Calculated properties

With r2SCAN+U, we obtain for NiPtGeO5 (space group P-3) a V/N of 10.0 Å³/atom. With r2SCAN+rVV10, we obtain for FePb2Sb (space group I4/mmm) a V/N of 25.5 Å³/atom. Calculations on Cu2GeO5 (space group C2/c) with r²SCAN yield a V/N of 9.7 Å³/atom. With r2SCAN+rVV10, we obtain for MgZnNiPtS4 (space group P4/nmm) a V/N of 16.1 Å³/atom. With r2SCAN+rVV10, we obtain for PtCd (space group P2_13) a V/N of 17.4 Å³/atom. Calculations on TiSiTe3 (space group P-1) with r²SCAN yield a V/N of 30.1 Å³/atom. With r²SCAN, we obtain for Sr2ZnGeS5 (space group Pbca) a V/N of 23.6 Å³/atom. With r2SCAN+rVV10, we obtain for Ni2HfZrS6 (space group P3m1) a V/N of 19.1 Å³/atom.